First-principles data

Task: estimate the DFT-r2SCAN result for Si replacing Ti at the coherent interface between C54-TiSi2(001) and O-terminated α-quartz SiO2(0001) (0.59 nm² per antisite atom, 1:1 coincidence of surface unit cells, 0.1° in-plane rotation, strain in SiO2 of -2.9% and -3.4%, a-axis shortest and c-axis longest) (remark: not checked against measurements; an idealized interface, with no sites tried inside the SiO2; the host has moments that may be an artifact; the conductor would break within itself first; the fracture surfaces are metastable; the bare oxygen-rich face may have a lower form).
Answer: ΔE_seg (free surface) for an antisite atom moving from a bulk TiSi2 substitutional site onto the TiSi2 fracture surface, negative if bound -4.98 eV

Task: estimate the DFT-r2SCAN result for Al substituting for Ti at the coincidence interface of C54 TiSi2(001) with Ta-terminated WC-type TaN(0001) (one solute atom in 1.38 nm², cells matched 7:19 at the surfaces, in-plane twist 4.2°, TaN strains -1.2% and -1.8%, abc setting ordered shortest to longest) (remark: not checked against measurements; an idealized interface, with no sites tried inside the TaN; the host has moments that may be an artifact; the conductor would break within itself first).
Answer: E_seg^surf for solute left on TaN after separation (reference: substitutional site in bulk TiSi2, negative if bound) -2.22 eV

Q: What does DFT-r2SCAN give for S substituting for Si at the coincidence interface of C54 TiSi2(001) with Ti-terminated TiN(111) (one solute atom in 1.38 nm², cells matched 7:19 at the surfaces, in-plane twist 4.2°, TiN strains -3.1% and -3.6%, abc setting ordered shortest to longest) (remark: not checked against measurements; an idealized interface, with no sites tried inside the TiN; may not be fully relaxed; the host has moments that may be an artifact; the interface was relaxed in a higher electronic state; the conductor would break within itself first)?
A: The E_seg^FS, substitutional solute from bulk TiSi2 to the TiSi2 fracture surface (negative = bound) is -1.82 eV.

Q: What does DFT-r2SCAN give for Ti substituting for Si at the metastable form of the coincidence interface of C54 TiSi2(001) with N-terminated wurtzite AlN(000-1) (0.79 nm² per antisite atom, 4:9 coincidence of surface unit cells, 0.1° in-plane rotation, strain in AlN of 2.5% and 1.9%, a-axis shortest and c-axis longest) (remark: not checked against measurements; an idealized interface, with no sites tried inside the AlN; the clean interface may be only metastable; the fracture surfaces are metastable; the conductor would break within itself first)?
A: The ΔE_seg (free surface) for an antisite atom moving from a bulk TiSi2 substitutional site onto the TiSi2 fracture surface, negative if bound is -1.40 eV.

Q: What does DFT-r2SCAN give for Si substituting for Ti at the coincidence interface of C54 TiSi2(001) with Ru(0001) (one antisite atom per 0.79 nm², matched at 1:3 surface cells, rotated by 29.9°, Ru strained by 2% and 1.4%, with a the shortest axis and c the longest) (remark: not checked against measurements; an idealized interface, with no sites tried inside the Ru; the conductor would break within itself first)?
A: The free-surface segregation energy from a substitutional site in bulk TiSi2 (negative if bound) (antisite atom on the Ru fracture surface) is -4.35 eV.